Calculated properties

glassy Te-As-In (38 at.% As and 12 at.% In, balance Te) was studied in r2SCAN+rVV10 (remark: a learned potential made the glass; this method failed its lab check; its conductivities tend to be low), where its thermal conductivity at 300 K from Allen-Feldman theory equals 0.132 W/m-K and its thermal diffusivity at 300 K equals 0.107 mm²/s.
Within r2SCAN+rVV10, glassy SiC1.041 (mass density 2.469 g cm⁻³) (remark: a learned potential made the glass; the glass is under strong stress) is found to have a system pressure of -12.4 GPa.